First-principles data

Within r²SCAN, Sn on P's site in MoP (space group P-6m2) is found to have a net Bader charge of tin of 0.07 e, a magnetic moment on the Sn atom of 0 Bohr magnetons, a defect relaxation volume of 10.2 Å³, a shortest Sn-Mo interatomic distance of 2.61 Å and a shortest Sn-P interatomic distance of 3.14 Å.